Computed values

MgGeP2 [P-4m2] (no spin) was studied in DFT (r2SCAN), where its formation energy from the elements equals -0.33 eV per atom. Dy2ZnS4 [Pnma] was studied in r2SCAN+rVV10, where its formation energy from the elements equals -1.99 eV per atom. Within r2SCAN+rVV10, Ga4S3 [Pnnm] is found to have a formation energy from the elements of -0.56 eV per atom. HeCu48Ge18 [P1] (no spin) was studied in DFT (r2SCAN), where its formation energy from the elements equals 0.08 eV per atom.